Simulation summary

TaMo in Cmmm, (100) surface, 6.4 Å film by PET-OMAD-S (machine-learned potential) → surface energy σ 3.4 J m⁻²